First-principles data

Within PBEsol on HSE06 geometries, In on Hf's site next to interstitial H in monoclinic HfO2 (P21/c) (charge -1, spin 1/2, about C1 symmetry, nucleus: Hf with 7 O at 2.05 to 2.23 Å, 3.35 Å from the atom with the most spin) (remark: hardly checked against measurements for such a metal; this charge is never the stable one; the orbital term is left out, and may be large; the isotropic part lacks core polarization) is found to have an A$_{iso}$(¹⁷⁷Hf) of 15.9 MHz and an axial part (A∥ − A$_{iso}$)/2 of the ¹⁷⁷Hf hyperfine tensor of -1.12 MHz.